First-principles data

Task: estimate the rigid-ion Morse (force field) result for Sn3GeO8 (space group Pmmm) (-0.5% (010) biaxial strain).
Answer: strain-induced change in total energy 0.908 meV atom⁻¹ and average in-plane stress (tensile positive) -2.575 GPa

Task: estimate the PET-OMat-S (machine-learned potential) result for Sc2PdSb3 (space group P-4m2).
Answer: isotropic shear modulus μ (Hill approximation) 16.45 GPa, VRH Young's modulus 45.44 GPa, single-crystal elastic constant C11 87.93 GPa, single-crystal elastic constant C12 82.39 GPa, single-crystal elastic constant C13 41.53 GPa and single-crystal elastic constant C33 80.79 GPa

Task: estimate the HSE06 result for AgCuGeS3 (space group Cm) (-2.25% biaxial strain parallel to (001), zero out-of-plane strain).
Answer: calculated direct gap Eg,dir 0.825 eV

Q: What does PBEsol give for BiSn3InCu3 (space group Pmm2) (remark: doubtful: the k-mesh, or the interpolation on it, may be too coarse)?
A: The DOS within ~0.2 eV of EF is 0.365 states/eV per atom.

Task: estimate the rVV10 result for C5H5Cl3Ti (space group P21/m) (at a pressure of 0.5 GPa).
Answer: hole effective mass (harmonic mean over directions) 3.185 m_e

Task: estimate the HSE06 result for AlTlSrSe4 (space group P4/nbm).
Answer: ΔHf -1.14 eV atom⁻¹

Task: estimate the HSE06 result for LiCu2Sc3 (space group P4/mmm).
Answer: DOS within ~0.2 eV of EF 0.651 states/eV per atom, isotropic shear modulus μ (Hill approximation) 33.00 GPa, VRH Young's modulus 82.06 GPa, single-crystal elastic constant C11 112.0 GPa, single-crystal elastic constant C12 38.79 GPa and single-crystal elastic constant C13 36.55 GPa

Q: What does HISS give for La4GeSi3 (space group Pmm2) (-1.5% (001) biaxial strain)?
A: The volume is 25.4 A^3/atom.

Q: What does PBEsol give for Ga7P2Bi2Sb3 (space group R3m)?
A: The ΔHf is -0.07 eV atom⁻¹.

Task: estimate the HSE06 result for Pt8TaZr (space group Cmmm).
Answer: ΔHf -0.43 eV atom⁻¹

Task: estimate the HSE06+D3(BJ) result for C2Cl4N3P (space group Cmcm).
Answer: softest optical mode frequency at q = 0 (negative if unstable) 34.69 1/cm

Task: estimate the PBEsol result for V5C3P2 (space group R-3m).
Answer: calculated VBM–CBM gap 0.00 eV

Task: estimate the PBEsol result for MoNb2O6 (space group P-31m) (P-31m ordered phase, 67% dissimilar pairs).
Answer: volume 11.1 A^3/atom

Q: What does r²SCAN give for PdIrSi2 (space group Pmc21)?
A: The volume is 14.5 A^3/atom.

Task: estimate the r2SCAN+D3(BJ) result for SiP2O6F2 (space group P-3) (+0.75% (0001) biaxial strain) (remark: doubtful).
Answer: hole effective mass (harmonic mean over directions) 2.563 m_e

Q: What does LDA give for Cu3Co (space group I4/mmm)?
A: The DOS within ~0.2 eV of EF is 1.171 states/eV per atom, the mean Fermi speed is 1.899 10⁵ m/s, the degree of spin polarisation around EF is -71.97 %, the isotropic shear modulus μ (Hill approximation) is 75.04 GPa, the VRH Young's modulus is 200.4 GPa and the single-crystal elastic constant C11 is 259.3 GPa.

Task: estimate the PBEsol result for Al5Ni2RhCo2 (space group P4mm).
Answer: ΔHf -0.72 eV atom⁻¹

Task: estimate the TM result for ScZr2N (space group P63/mmc).
Answer: DOS within ~0.2 eV of EF 1.045 states/eV per atom

Task: estimate the HSE06 result for MoLi2S4 (space group I-42m).
Answer: calculated direct gap Eg,dir 2.504 eV

Q: What does PET-OMat-S (machine-learned potential) give for CuAg3Co3Pt (space group P-4m2)?
A: The volume is 14.2 A^3/atom.

Q: What does HSE06+D3 give for C14H6Mn2O6 (space group P-1) (at a pressure of 3 GPa)?
A: The calculated VBM–CBM gap is 3.94 eV.

Task: estimate the rVV10 result for C4H9Cl2F3O3PTeSb (space group P21/c).
Answer: ΔHf -0.68 eV atom⁻¹

Task: estimate the LDA result for RuAl2 (space group Fm-3m).
Answer: volume 16.0 A^3/atom

Task: estimate the r²SCAN result for La4Co2ZnCd2 (space group Pm) (-1.5% biaxial strain in the (001) plane).
Answer: volume 24.5 A^3/atom